{"compound": "CoCp(CO)2 adsorbed on Si-terminated CoSi2(111) precovered with 2.0 (Cp) per nm²", "system": "1.49 nm² cell", "method": "rev-vdW-DF2", "remark": "the search may have missed a lower arrangement of the layer", "minimum adsorbate–surface Co–Si distance [angstrom]": 2.39, "minimum Co-Co bond length between adsorbate and surface [angstrom]": 2.67, "minimum adsorbate–surface C–Co distance [angstrom]": 1.81, "longest Co-C bond length in the adsorbate [angstrom]": 2.16, "d_max(C-C) within the adsorbate [angstrom]": 1.45, "longest C-O bond length in the adsorbate [angstrom]": 1.19}